DFT results

We ran r2SCAN+rVV10 with HSE06 band edges on a film of TiP2S6(110) (Fdd2) on Ag2O(100) (Pn-3m) and found that its valence band lineup (TiP2S6 measured from Ag2O) is -1.20 eV and its conduction band lineup (TiP2S6 measured from Ag2O) is 0.0912 eV.
We ran r2SCAN+rVV10 with HSE06 band edges on a film of MoO3(100) (Pnma) on GaAs(110) (F-43m) and found that its valence band lineup (MoO3 measured from GaAs) is -3.15 eV and its conduction band lineup (MoO3 measured from GaAs) is -1.26 eV.
We ran r2SCAN+rVV10 with HSE06 band edges on a film of SrGd2O4(001) (Pnma) on BaTiO3(110) (P4mm) (remark: 4f levels left out) and found that its valence band lineup (SrGd2O4 measured from BaTiO3) is 0.105 eV and its conduction band lineup (SrGd2O4 measured from BaTiO3) is 1.91 eV.
When a film of Si3N4(10-10) (P31c) on BiFeO3(11-20) (R3c) is calculated with r2SCAN+rVV10 with HSE06 band edges, the valence band lineup (Si3N4 measured from BiFeO3) is 1.57 eV and the conduction band lineup (Si3N4 measured from BiFeO3) is 4.34 eV.
We ran r2SCAN+rVV10 with HSE06 band edges on a film of RbSmSe2(0001) (R-3m) on MoSe2(0001) (P6_3/mmc) (remark: 4f levels left out) and found that its valence band lineup (RbSmSe2 measured from MoSe2) is 1.07 eV and its conduction band lineup (RbSmSe2 measured from MoSe2) is 2.18 eV.
We ran r2SCAN+rVV10 with HSE06 band edges on P3121 GeO2(10-10) on Pbam Ca2SnO4(010) and found that its valence band lineup (GeO2 measured from Ca2SnO4) is -0.956 eV and its conduction band lineup (GeO2 measured from Ca2SnO4) is 0.00162 eV.
We ran r2SCAN+rVV10 with HSE06 band edges on F-43m AlAs(110) on P-3m1 HfSe2(0001) and found that its valence band lineup (AlAs measured from HfSe2) is 0.0875 eV and its conduction band lineup (AlAs measured from HfSe2) is 1.07 eV.
When F-43m GaSb(100) on P4/nmm NdOCl(001) is calculated with r2SCAN+rVV10 with HSE06 band edges (remark: 4f levels left out), the valence band lineup (GaSb measured from NdOCl) is 3.72 eV and the conduction band lineup (GaSb measured from NdOCl) is -1.61 eV.